Au at the Σ17 (530)[001] symmetric tilt boundary in bcc Mo, solute on the Mo site 2.6 Å away from the interface plane, boundary area of 0.87 nm² per solute atom; r2SCAN (remark: this method missed its lab check); solute segregation energy, referenced to a substitutional site in bulk Mo (negative values favour segregation): -0.27 eV